Crystal	Space group	System	Functional	Site-averaged Pd 3d5/2 BE (initial-state approximation) [eV]	Range of initial-state Pd 3d5/2 binding energies across sites [eV]
LaPd2Al3	#191	element: Pd	r2SCAN, initial state alone	335.92	0.00